Formula & System & Functional & Remark & Formation energy of the final state from the neutral site and gas-phase HF [eV] \\
\hline
an O vacancy near the interface of amorphous La2O3 on amorphous SiO2 & 1.2 Å into the amorphous SiO2 from interface 1, total charge 0, reaction: Si-Si + HF → Si-F + H-Si & HSE06 & one path at one site in one model; may include a change elsewhere in the stack; the products have a lower arrangement; not checked against measurements & -1.52 \\